DFT results

* PtRh3Se8 (#12): r²SCAN+rVV10 computed band gap Eg 0.00 eV
* La2Pd4AgGa3 (#115): r²SCAN computed band gap Eg 0.00 eV
* MnNi15Zn4 (#123): r²SCAN computed band gap Eg 0.00 eV
* EuTa2O6 (Pnma): r²SCAN computed band gap Eg 0.12 eV